carborundum (SiC) in Pmm2 (+3% equibiaxial strain in (100)) was studied in LDA, where its calculated band gap equals 0.00 eV. When unstrained SiC (4H) is measured, the band gap is 3.2 eV (approximate value).

ScAl2N3 in P3m1 (+2% equibiaxial strain in (0001)) was studied in GW (G₀W₀@LDA), where its calculated band gap equals 4.05 eV.

A 2D sheet of Al2SeS (biaxial in-plane strain ε = +2%) was studied in GGA-PBEsol, where its calculated band gap equals 1.89 eV.

Within PBE+D3(BJ), Sn3ReS8 in P-6m2 is found to have a calculated band gap of 0.00 eV.